Compound & Symmetry & Functional & Remark & E_f [eV atom⁻¹] \\
\hline
tetragonal CoCu2Al & #99 & PET-OMat-S (machine-learned potential) & - & -0.15 \\
vacancy-ordered double perovskite rubidium hexabromostannate(IV) & #225 & r2SCAN & - & -1.52 \\
tetragonal InLiZnS2 & #119 & PET-OMat-S (machine-learned potential) & - & -0.74 \\
GaAl5N6 & R32 & PBE & - & -1.10 \\
KZrPBr2 & P-6m2 & PET-MAD-S 1.6 (machine-learned potential) & - & -1.48 \\
trigonal Ti5NbN6 & #164 & LDA & - & -2.09 \\
trigonal GaY3N4 & #156 & LDA & doubtful: it relaxed to a cell whose proportions differ from the given one's by over 8% & -1.46 \\
InAlAsP & Pmm2 & PBEsol & - & -0.33 \\